Calculated properties

r²SCAN gives an unsupported (111) film with a thickness of 1.11 nm, made of Ir (Fm-3m) (slab of 5 atomic layers, ordered O adlayer (7.8 atoms/nm²) on the top surface, 300 K, transport along [1-21]) (remark: not checked against measurements; for the clean film: its moments are unsure) a ratio to the clean film's ballistic conductance (along the same crystal direction) of 0.877.